Simulation summary

Calculations on the Mn_Li defect in orthorhombic CsLi2Cl3 [Cmcm] (1 in 8) with DFT-PBEsol yield a total spin moment per cell of 4 μ_B and a largest single-site spin moment (m_max) of 3.599 μ_B.
With DFT-PBEsol, we obtain for the neutral Va_Y defect in monoclinic Y2GeSiO7 [Cm] (33-atom cell) a total spin moment per cell of 3 μ_B and a largest single-site spin moment (m_max) of 0.417 μ_B.
With RPBE, we obtain for S substituting for Br in Li5Cl3Br2 [R-3m] (1 in 8) (remark: doubtful: the moment doesn't fit the electron count, so bands are partly filled on this k-mesh) a total spin moment per cell of 0.783 μ_B and a largest single-site spin moment (m_max) of 0.342 μ_B.
With rSCAN, we obtain for the Mg_Al defect (site 3 of 5) in monoclinic GaAl5P4Sb2 [Cm] (20% Mg) (remark: doubtful) a total spin moment per cell of 0.331 μ_B and a largest single-site spin moment (m_max) of 0.117 μ_B.